r2SCAN+rVV10 run on LiMnAuTe2 (space group #156) finished: average volume per atom = 24.0 Å3/atom
r2SCAN+rVV10 run on La3TaBi2Sb3 (space group P63/mcm) finished: average volume per atom = 28.4 Å3/atom